melt-quenched amorphous (Ta2O5)0.6(BaO)0.208(GeO2)0.192
functional: r2SCAN+rVV10
remark: a learned potential made the glass
density: 7.027 g/cm³
Young's modulus: 76.045 GPa
mean coordination of the cations: 5.871
mean bond length: 2.107 Å
formation energy: -2.945 eV/atom

amorphous Sb23Te39Se38
functional: r2SCAN+rVV10
remark: a learned potential made the glass
density: 5.42 g/cm³